Computed values

Q: What does r2SCAN+rVV10//rev-vdW-DF2 give for CH3/NiAl(100) (Al-terminated) (remark: the same calculation in rev-vdW-DF2 missed its lab check on binding energies)?
A: The ΔG_ads (harmonic approximation, 200 °C, 10 Pa) is -1.45 eV, the ΔG_ads (harmonic approximation, 300 °C, 10 Pa) is -1.22 eV and the ΔG_ads (harmonic approximation, 400 °C, 10 Pa) is -1.00 eV.